{"formula": "NiRu4Ga5", "sg": "P4/mmm", "xc": "r2SCAN meta-GGA", "absorption cross section per unit volume of a small sphere in water from 400 to 700 nm [μm²/μm³]": 19, "absorption cross section per unit volume of a small sphere in water from 700 to 1350 nm [μm²/μm³]": 8.8}
{"formula": "BaHfSe3", "sg": "C2221", "xc": "r2SCAN+rVV10", "absorption cross section per unit volume of a small sphere in water from 400 to 700 nm [μm²/μm³]": 6.4, "absorption cross section per unit volume of a small sphere in water from 700 to 1350 nm [μm²/μm³]": 4.8}
{"formula": "TiNb3Al2C2", "sg": "P3m1", "xc": "r2SCAN meta-GGA", "absorption cross section per unit volume of a small sphere in water from 400 to 700 nm [μm²/μm³]": 12, "absorption cross section per unit volume of a small sphere in water from 700 to 1350 nm [μm²/μm³]": 5.3}
{"formula": "Zr4W3", "sg": "P6/mmm", "xc": "r2SCAN meta-GGA", "absorption cross section per unit volume of a small sphere in water from 400 to 700 nm [μm²/μm³]": 11, "absorption cross section per unit volume of a small sphere in water from 700 to 1350 nm [μm²/μm³]": 3.6}
{"formula": "BaYNiO4", "sg": "I4mm", "xc": "r2SCAN+U", "absorption cross section per unit volume of a small sphere in water from 400 to 700 nm [μm²/μm³]": 8.9, "absorption cross section per unit volume of a small sphere in water from 700 to 1350 nm [μm²/μm³]": 15}
{"formula": "Sr3Pt2Sn3", "sg": "Cmcm", "xc": "r2SCAN meta-GGA", "absorption cross section per unit volume of a small sphere in water from 400 to 700 nm [μm²/μm³]": 21, "absorption cross section per unit volume of a small sphere in water from 700 to 1350 nm [μm²/μm³]": 8.5}
{"formula": "TiTaMo", "sg": "P3m1", "xc": "r2SCAN meta-GGA", "absorption cross section per unit volume of a small sphere in water from 400 to 700 nm [μm²/μm³]": 12, "absorption cross section per unit volume of a small sphere in water from 700 to 1350 nm [μm²/μm³]": 4.1}
{"formula": "cubic Laves phase HfMo2", "xc": "r2SCAN meta-GGA", "absorption cross section per unit volume of a small sphere in water from 400 to 700 nm [μm²/μm³]": 8.7, "absorption cross section per unit volume of a small sphere in water from 700 to 1350 nm [μm²/μm³]": 2.7}
{"formula": "La2TaPt3Si4", "sg": "P-4m2", "xc": "r2SCAN meta-GGA", "absorption cross section per unit volume of a small sphere in water from 400 to 700 nm [μm²/μm³]": 15, "absorption cross section per unit volume of a small sphere in water from 700 to 1350 nm [μm²/μm³]": 4.8}
{"formula": "Sc2OsPt", "sg": "Fm-3m", "xc": "r2SCAN meta-GGA", "absorption cross section per unit volume of a small sphere in water from 400 to 700 nm [μm²/μm³]": 21, "absorption cross section per unit volume of a small sphere in water from 700 to 1350 nm [μm²/μm³]": 3.8}
{"formula": "Fe3AuN", "sg": "Pm-3m", "xc": "r2SCAN meta-GGA", "absorption cross section per unit volume of a small sphere in water from 400 to 700 nm [μm²/μm³]": 14, "absorption cross section per unit volume of a small sphere in water from 700 to 1350 nm [μm²/μm³]": 6.2}
{"formula": "Hf2Au6In", "sg": "C2/m", "xc": "r2SCAN meta-GGA", "absorption cross section per unit volume of a small sphere in water from 400 to 700 nm [μm²/μm³]": 14, "absorption cross section per unit volume of a small sphere in water from 700 to 1350 nm [μm²/μm³]": 4.6}
{"formula": "Sc3Ni2IrAl3", "sg": "P-62m", "xc": "r2SCAN meta-GGA", "absorption cross section per unit volume of a small sphere in water from 400 to 700 nm [μm²/μm³]": 18, "absorption cross section per unit volume of a small sphere in water from 700 to 1350 nm [μm²/μm³]": 6.6}
{"formula": "Y2AuGa2", "sg": "C2/m", "xc": "r2SCAN meta-GGA", "absorption cross section per unit volume of a small sphere in water from 400 to 700 nm [μm²/μm³]": 20, "absorption cross section per unit volume of a small sphere in water from 700 to 1350 nm [μm²/μm³]": 6.2}
{"formula": "HfTi3N2", "sg": "Amm2", "xc": "r2SCAN meta-GGA", "absorption cross section per unit volume of a small sphere in water from 400 to 700 nm [μm²/μm³]": 15, "absorption cross section per unit volume of a small sphere in water from 700 to 1350 nm [μm²/μm³]": 6.6}
{"formula": "V2WMn3", "sg": "P4/mmm", "xc": "r2SCAN meta-GGA", "absorption cross section per unit volume of a small sphere in water from 400 to 700 nm [μm²/μm³]": 10, "absorption cross section per unit volume of a small sphere in water from 700 to 1350 nm [μm²/μm³]": 5.5}